DFT results

Task: estimate the DFT-PBEsol result for interstitial C at the coincidence interface of Al-terminated θ-CuAl2(001) with TiN(001) (A = 0.72 nm² per solute, coincidence lattice of 1:4 surface meshes, azimuthal rotation 0°, TiN strained by 0.3% and 0.3%) (remark: not checked against measurements; an idealized interface, with no sites tried inside the TiN).
Answer: minimum segregation energy over all sites, referenced to an interstitial site in bulk CuAl2 (negative = attractive) -0.09 eV

Q: What does DFT-r2SCAN give for interstitial nitrogen (N) at the metastable coincident interface between Ta-terminated WC-type TaN(0001) and Al-terminated θ-CuAl2(001) (A = 1.08 nm² per solute, coincidence lattice of 3:15 surface meshes, azimuthal rotation 15°, TaN strained by 0.1% and -3.7%) (remark: not checked against measurements; an idealized interface, with no sites tried inside the TaN; the clean interface may be only metastable; it's nearly two separate defects in one place; may depend strongly on the coverage)?
A: The minimum segregation energy over all sites, referenced to an interstitial site in bulk CuAl2 (negative = attractive) is -0.57 eV.